formula, case, functional, ¹³C Fermi contact term a [MHz], anisotropic ¹³C HFC A_aniso (A∥ = A_iso + 2A_aniso) [MHz], Voronoi atomic spin population ρ [electrons]
4H-SiC, "substitutional Cu impurity at the Si site, 4H polytype, charge +1, spin 1, on the hexagonal site of Si, about C1 symmetry, nucleus: C with 3 Si at 1.87 to 1.90 Å and 1 Cu at 2.00 Å, 3.3 Å from the atom with the most spin", DD-PBE0 on HSE06 geometries, 13.8, 10.7, 0.231